## Zr6GeBiN2 (Pmmn)
a learned potential, on slabs that it relaxed and DFT didn't results
mean surface energy γ of the equilibrium morphology (slabs relaxed by ML force field, not by DFT): 1.78 J/m^2
Wulff area fraction of the main facet family from slabs relaxed with a machine-learning potential but not with DFT: 27 %
equilibrium morphology flatness from MLFF-optimised slabs without DFT re-optimisation: 1.27
equilibrium crystal shape (ECS) elongation from MLFF-relaxed slabs without DFT relaxation: 1.18
sphericity of the equilibrium crystal shape from slabs relaxed with a machine-learning potential rather than DFT: 0.93

## 3R-zinc thioindate
r2SCAN+rVV10 results
magnetic moment: 0.0 μB per atom

## Al2Ni8Si (P4/mmm)
r2SCAN results
remark: the magnetic order is undecided
magnetic moment: 0.0 μB per atom

## MoTi7N8 (Fm-3m)
r2SCAN results
shear modulus of elasticity: 192 GPa
Young's modulus: 475 GPa

## aluminium trifluoride (P6/mmm)
r2SCAN results
shear modulus of elasticity: 63 GPa
Young's modulus: 159 GPa

## Ti7Sr8SiO24 (Pm-3m)
r2SCAN results
ρ_calc: 5.16 g/cm^3
E_hull (compound itself excluded from the hull): 30 meV per atom
cohesive energy Ec: 6.40 eV atom⁻¹

## ZnThAsN (Pmmn)
r2SCAN results
volume per atom: 21 A^3/atom

## Cd2SnSF4 (R-3m)
r2SCAN results
ρ_calc: 5.83 g/cm^3
E_hull (compound itself excluded from the hull): 93 meV per atom
cohesive energy Ec: 3.43 eV atom⁻¹

## Co17Eu2 (R-3m), (10-11)-oriented surface
RPBE results
RPBE E_ads(N2, molecular): -0.60 eV

## CsHf15AlSn4Bi4 (P-6m2)
a learned potential, on a structure that the potential relaxed and DFT didn't results
MLIP-relaxed volume (no DFT relaxation): 25.13 A^3/atom
ΔEf with both energy and relaxation from an ML potential instead of DFT: -0.274 eV atom⁻¹
MLIP energy above competing phases (MLIP-relaxed structure, no DFT relaxation): 133 meV per atom

## Cu2Ni3 (R-3m)
r2SCAN results
shear modulus of elasticity: 84 GPa
Young's modulus: 220 GPa

## Ge3Ru2O10 (Cmmm)
r2SCAN results
largest atomic magnetic moment: 0.89 μ_B
μ0M: 0.00 T
Fermi-level spin polarization magnitude: 5 %

## Sn3CeO8 (P2/c)
r2SCAN results
formation enthalpy: -2.3 eV atom⁻¹

## Cu2Hg3BeAl2Te8 (P-4), interstitial H
r2SCAN+rVV10, against HSE06's band edges results
donor energy level below the bottom of the conduction band: 0.85 eV
acceptor level above the VBM: 0.56 eV
depth of the defect's deepest level from the nearer band edge: 0.56 eV
formation energy of interstitial H⁺ with the Fermi level at the valence band maximum: 1.25 eV

## Zr2Sc2LuCsN6 (P6_3/mmc)
r2SCAN results
magnetic moment: 0.0 μB per atom

## Ti3Ca4O10 (Pmc2_1)
HSE06 results
calculated band-gap energy: 4.0 eV

## Sc2WRu5B2 (P4/mbm)
r2SCAN results
volume per atom: 13 A^3/atom

## HgCu2GeTeSe3 (Cm)
r2SCAN+rVV10 results
volume per atom: 24 A^3/atom

## Bi2Cs4O5 (P-1)
r2SCAN+rVV10 results
formation enthalpy: -1.5 eV atom⁻¹

## IrSn6Ga23O48 (Cm), (10-1)-oriented surface
r2SCAN results
surface formation energy: 0.9 J/m^2

## ScYS3 (Pnma), (100)-oriented surface
r2SCAN results
surface formation energy: 0.8 J/m^2

## Nb2ZrC2 (R-3m)
r2SCAN results
compression modulus: 228 GPa

## Mg3AsN (I4/mcm)
r2SCAN results
magnetic moment: 0.0 μB per atom

## Zr9BiTe17 (P3m1)
r2SCAN results
formation enthalpy: -1.0 eV atom⁻¹